Computed values

[DFT (r2SCAN)] FeTi3Te6 (space group R-3, No. 148): elastic constant C33 = 101.4 GPa, elastic constant C44 = 59.07 GPa, isotropic Poisson ratio (VRH) = 0.194, aggregate compressional wave velocity V_P = 4.139 km/s, aggregate shear-wave velocity V_S = 2.551 km/s, Debye temperature (elastic) = 291.9 K
[DFT (r2SCAN)] Pb3Cl4Br2 (space group P-3m1, No. 164): elastic constant C33 = 36.57 GPa, elastic constant C44 = 18.59 GPa, isotropic Poisson ratio (VRH) = 0.370, aggregate compressional wave velocity V_P = 2.981 km/s, aggregate shear-wave velocity V_S = 1.355 km/s, Debye temperature (elastic) = 145.9 K
[DFT (r2SCAN)] Cs2SnCl4I2 (space group I4/mmm): elastic constant C33 = 13.03 GPa, elastic constant C44 = 7.51 GPa, isotropic Poisson ratio (VRH) = 0.278, aggregate compressional wave velocity V_P = 2.214 km/s, aggregate shear-wave velocity V_S = 1.228 km/s, Debye temperature (elastic) = 122.6 K
[HISS] Ca2YSe3 (space group P-3m1), on the lattice of Ca2YS3: elastic constant C33 = 147.5 GPa, elastic constant C44 = 84.00 GPa, isotropic Poisson ratio (VRH) = 0.273, aggregate compressional wave velocity V_P = 5.870 km/s, aggregate shear-wave velocity V_S = 3.282 km/s, Debye temperature (elastic) = 387.7 K